Computed values

At the RPBE//rev-vdW-DF2 level, an adlayer of CO on Mo(111) (1.2 nm² cell) shows an average chemisorption or physisorption energy per adsorbate at 14.1 per nm², negative if bound of -0.90 eV.